When C14H11NO4 (C2/c) is calculated with r2SCAN+rVV10, the ⟨V_Bader⟩(C) is 9.8 Å³, the ⟨V_Bader⟩(H) is 4.9 Å³, the ⟨V_Bader⟩(O) is 16.9 Å³ and the ⟨V_Bader⟩(N) is 13.6 Å³. We ran DFT-r2SCAN on In2AuMg5 (Pbam, #55) and found that its ⟨V_Bader⟩(Mg) is 7.7 Å³, its ⟨V_Bader⟩(Au) is 42.4 Å³ and its ⟨V_Bader⟩(In) is 44.3 Å³. We ran DFT-r2SCAN on Y3Fe (Pnma) and found that its ⟨V_Bader⟩(Y) is 23.7 Å³ and its ⟨V_Bader⟩(Fe) is 37.2 Å³. When Rb4GaBr5 (I4) is calculated with r2SCAN+rVV10, the ⟨V_Bader⟩(Rb) is 29.3 Å³, the ⟨V_Bader⟩(Ga) is 28.9 Å³ and the ⟨V_Bader⟩(Br) is 46.1 Å³. We ran DFT-r2SCAN on PdCaBaSi3 (Fmmm, #69) and found that its ⟨V_Bader⟩(Ba) is 25.4 Å³, its ⟨V_Bader⟩(Ca) is 15.2 Å³, its ⟨V_Bader⟩(Pd) is 25.9 Å³ and its ⟨V_Bader⟩(Si) is 24.6 Å³. When SnRuMg (I4mm, #107) is calculated with DFT-r2SCAN, the ⟨V_Bader⟩(Mg) is 5.5 Å³, the ⟨V_Bader⟩(Ru) is 23.8 Å³ and the ⟨V_Bader⟩(Sn) is 22.1 Å³. We ran DFT-r2SCAN on PdNi6Mo (P4/mmm, #123) and found that its ⟨V_Bader⟩(Mo) is 12.6 Å³, its ⟨V_Bader⟩(Ni) is 10.9 Å³ and its ⟨V_Bader⟩(Pd) is 14.9 Å³. When SnPdS3 (C2/m, #12) is calculated with r2SCAN+rVV10, the ⟨V_Bader⟩(Pd) is 19.3 Å³, the ⟨V_Bader⟩(Sn) is 17.8 Å³ and the ⟨V_Bader⟩(S) is 26.5 Å³. We ran DFT-r2SCAN on Cd2Ce (P6/mmm, #191) and found that its ⟨V_Bader⟩(Ce) is 24.0 Å³ and its ⟨V_Bader⟩(Cd) is 26.3 Å³. When ordered LaSn0.5Si0.5 (Amm2, #38) is calculated with DFT-r2SCAN, the ⟨V_Bader⟩(La) is 26.1 Å³, the ⟨V_Bader⟩(Sn) is 34.6 Å³ and the ⟨V_Bader⟩(Si) is 29.4 Å³. We ran DFT-r2SCAN on Au6Cu5Ti (Immm, #71) and found that its ⟨V_Bader⟩(Ti) is 9.5 Å³, its ⟨V_Bader⟩(Cu) is 11.1 Å³ and its ⟨V_Bader⟩(Au) is 19.0 Å³. We ran DFT-r2SCAN on NiCa2AsN (P4/mmm, #123) and found that its ⟨V_Bader⟩(Ca) is 13.3 Å³, its ⟨V_Bader⟩(Ni) is 16.5 Å³, its ⟨V_Bader⟩(As) is 34.0 Å³ and its ⟨V_Bader⟩(N) is 13.9 Å³.